{"compound": "C5H9Br4FeN2", "space_group": "P21", "method": "r2SCAN+rVV10", "hole mass (along c) [m_e]": 2.3, "hole mass (along a) [m_e]": 21}